We ran DFT-HSE06 on trigonal CdO (No. 156) and found that its theoretical smallest direct gap is 0.831 eV. As measured, CdO (rocksalt, Fm-3m) has a smallest direct gap of 2.3 eV (optical band gap). We ran DFT-PBEsol on hcp Cd and found that its phonon-limited resistivity at 300 K is 10 μΩ cm. Experimentally, it has a resistivity of 6.83 μΩ cm (273 K). We ran DFT-PBEsol on rhombohedral NaIO₃ (No. 161) and found that its mean electronic relative permittivity is 3.951, its long-wavelength refractive index (mean over directions) is 1.988 and its birefringence (extraordinary less ordinary index) is -0.093. Measurements on NaIO3 (orthorhombic, Pnma) find a refractive index of 1.74 (at 589 nm, greatest principal value). When CsRb3Se2 (P-4m2) is calculated with DFT-PBEsol, the bulk modulus is 15 GPa. When rhombohedral AgGeP (No. 160) is calculated with mBJ, the electron effective mass is 0.22 electron masses. When orthorhombic HRhS₂ (No. 31) (-2% isotropic strain within the (010) plane) is calculated with PET-OMAD-S+D3(BJ) (machine-learned potential), the volume is 14 Å³ per atom. We ran DFT (LDA) on tetragonal GaKSiS₄ (No. 82) and found that its lowest optical phonon at the zone centre (negative if imaginary) is 76.69 cm⁻¹. When tetragonal HgZr₅ (No. 123) is calculated with DFT-PBEsol, the lowest optical phonon at the zone centre (negative if imaginary) is 51.96 cm⁻¹. When orthorhombic Hf₂PbSrO₆ (No. 44) is calculated with SevenNet-0+D3(BJ) (machine-learned potential), the volume is 14 Å³ per atom. When high-pressure delta-V₂O₅ (applied [001]–[010] shear of +3%) is calculated with DFT-r2SCAN, the static dielectric constant is 74. In the lab, unstrained V2O5 (Pmmn) shows a static permittivity of 14. When orthorhombic Ga₃InP₃As (No. 38) (+0.5% uniaxial deformation along [001]) is calculated with GFN1-xTB (tight binding) (remark: without LO-TO splitting), the highest zone-center phonon is 336 cm⁻¹. We ran DFT-PBEsol on cubic Ba2BiTaO6 (Fm-3m) and found that its lowest optical phonon at the zone centre (negative if imaginary) is -143.0 cm⁻¹. We ran DFT-PBEsol on La4CuAl (P4/mmm) and found that its density is 6.590 g/cm³, its mean distance to the nearest neighbour is 3.155 Å, its lattice constant a is 3.772 Å, its lattice constant c is 11.44 Å and its mean distance from the Al site to its 8 nearest neighbours is 3.185 Å. When Sn3GeS2Se6 (P3m1) (+1.2% uniaxial strain along [1-100]) is calculated with rVV10, the volume is 25 Å³ per atom. When MgPb4S5 (R3m) is calculated with DFT-HSE06, the theoretical smallest direct gap is 1.881 eV and the hole mass (harmonic mean over directions) is 0.949 m_e. We ran PBEsol+SOC on tetragonal Co₂ZrSr (No. 123) and found that its density of states within about 0.2 eV of the Fermi level is 1.069 states/eV per atom, its largest spin moment on one atom is 0.696 μB and its largest orbital moment on one atom, in size is 0.052 μB.